HSE06 predicts that Sn_Si near the interface of SiO$_{2}$ with the polar (0001) and (000-1) faces of 4H-SiC (1.2 Å into the amorphous SiO2 from interface 2, the C face, (000-1), of 4H-SiC against SiO2, at a site bonded to 1 C + 3 O) (remark: one site in one model) has a total spin magnetization in charge state 0 of 0.00 Bohr magnetons, a minimum bond length at the Sn atom (Sn–O bond), charge state 0 of 1.893 Å and an IAO partial charge on Sn (charge state 0) of 1.67 e.
r²SCAN predicts that an isolated La atom dissolved interstitially in an amorphous Si-rich SiN:H dielectric (H atomic fraction 13%) (charge +1, mean over cells) (remark: the glass is a bond-switching model) has a total spin moment at the initial state (IS) of the hop of 0.0 Bohr magnetons, a NN distance of La (initial state, IS, of the migration path) of 2.27 Å and an initial-state strain energy of the glass matrix for migration of 5.64 eV.